Computed values

According to HSE06 on r2SCAN geometries, CdSe in No. 186 (wurtzite phase, under pure shear stress on the (101̄0) plane in the [1̄21̄0] direction) (remark: on a coarse k-mesh that may miss the band edges) has a bandgap at the r2SCAN peak stress of 1.25 eV.

At the r2SCAN level, mode I cleavage on (101̄0) in ZnS in No. 186 (wurtzite phase, interplanar distance 2.20 Å at the cut, each surface terminated by Zn and S) (remark: on a k-mesh that may miss the band edges) shows a calculated bandgap at a rigid opening displacement of 0.15 Å of 2.72 eV, a calculated bandgap at a rigid opening displacement of 0.3 Å of 2.66 eV, a calculated bandgap at a rigid opening displacement of 0.45 Å of 2.59 eV, a calculated bandgap at a rigid opening displacement of 0.6 Å of 2.51 eV, a calculated bandgap at a rigid opening displacement of 0.8 Å of 2.40 eV and a calculated bandgap at a rigid opening displacement of 1.05 Å of 2.26 eV.

At the r2SCAN level, cleavage along a (101̄0) plane doped with Fe at Al sites in AlN in No. 186 (WZ phase, Fe coverage of the plane 1.62 nm⁻² = 1 per 4 primitive surface cells, cell charge q = 0, interlayer distance at the cut 1.79 Å, both surfaces Al–N terminated) (remark: on a k-mesh that may miss the band edges) shows a calculated bandgap at a rigid opening displacement of 0.25 Å of 2.07 eV, a calculated bandgap at a rigid opening displacement of 0.45 Å of 1.94 eV, a calculated bandgap at a rigid opening displacement of 0.65 Å of 1.76 eV, a calculated bandgap at a rigid opening displacement of 0.9 Å of 1.55 eV, a calculated bandgap at a rigid opening displacement of 1.4 Å of 1.27 eV and a calculated bandgap at a rigid opening displacement of 2.2 Å of 1.08 eV.

According to HSE06 on r2SCAN+rVV10 geometries, MoS₂ in No. 194 (2H, tensile loading ∥ [101̄0], uniaxial stress state) (remark: on a coarse k-mesh that may miss the band edges) has an E_g at the r2SCAN+rVV10 peak stress of 0.80 eV.